Calculated properties

- HfSe2, isolated sheet: HISS CBM depth below vacuum 4.79 eV
- NiSrF4, (010) thin film, about 7 Å thick (on the ordered crystal's own axes): BEEF-vdW (remark: not the ground state) CBM depth below vacuum 4.99 eV